crystal	space group	system	method	result
Ag2Au intermetallic	R-3m	-	DFT-PBE	resistivity–mean free path product in the basal plane 8.210 10⁻¹⁶ Ω m²; ρ_0 × λ (∥ c) 11.12 10⁻¹⁶ Ω m²
HfNbN	P4/nmm	-	DFT-PBEsol	resistivity–mean free path product in the basal plane 10.75 10⁻¹⁶ Ω m²; ρ_0 × λ (∥ c) 17.34 10⁻¹⁶ Ω m²; Hill-averaged Poisson ratio 0.285; longitudinal sound velocity v_l (polycrystalline) 5.711 km/s; isotropic aggregate V_S 3.132 km/s; Debye temperature Θ_D from the average sound velocity 433.5 K
Ta2Mo3 intermetallic	R-3m	-	DFT (r2SCAN)	resistivity–mean free path product in the basal plane 9.184 10⁻¹⁶ Ω m²; ρ_0 × λ (∥ c) 11.27 10⁻¹⁶ Ω m²; Hill-averaged Poisson ratio 0.317; longitudinal sound velocity v_l (polycrystalline) 5.421 km/s; isotropic aggregate V_S 2.808 km/s; Debye temperature Θ_D from the average sound velocity 367.7 K
body-centered cubic Li	-	biaxially strained by +1.6% in the (001) plane, cell otherwise fixed	DFT-PBEsol	resistivity–mean free path product in the basal plane 9.617 10⁻¹⁶ Ω m²; ρ_0 × λ (∥ c) 9.623 10⁻¹⁶ Ω m²; strain energy per atom 0.856 meV atom⁻¹; average in-plane stress (tensile positive) 0.401 GPa